Simulation summary

β-silicon nitride, P_Si–Ti_Si, q = 0, point group C1 | HSE06 at r2SCAN's lattice | smallest bond length r(P–N) at the defect centre 1.583 Å